DFT results

CrRuCo4Al2 (R-3m) by optB88-vdW => calculated VBM–CBM gap 0.00 eV